Computed values

r²SCAN with spin–orbit coupling run on monoclinic Y₇ScO₁₂ in C2/c, no. 15, holes (remark: The holes are so heavy that they may hop rather than move in bands, which the calculation assumes) finished: thermopower S with 1e+18 carriers/cm³ at 300 K = 765 uV/K, thermopower S with 1e+19 carriers/cm³ at 300 K = 567 uV/K, thermopower S with 1e+20 carriers/cm³ at 300 K = 369 uV/K, thermopower S with 1e+21 carriers/cm³ at 300 K = 170 uV/K
r²SCAN+U and HSE06 run on rhombohedral MgNi₄O₈ in R3̄m, no. 166 finished: wavenumber of the highest-lying longitudinal polar phonon = 684 cm-1
HSE06 with spin–orbit coupling run on MgSe2O5 in Pbcn, holes finished: thermopower S with 1e+18 carriers/cm³ at 300 K = 547 uV/K, thermopower S with 1e+19 carriers/cm³ at 300 K = 351 uV/K, thermopower S with 1e+20 carriers/cm³ at 300 K = 166 uV/K, thermopower S with 1e+21 carriers/cm³ at 300 K = 47 uV/K
DFT-r2SCAN run on Ruddlesden-Popper Sr2TiO4 in I4/mmm finished: dE_g/dT due to thermal expansion at 300 K = -0.06 meV/K, lattice expansion contribution to the zero-point renormalization of the band gap = -12 meV, lattice-expansion term of the band-gap renormalisation at 300 K = -25 meV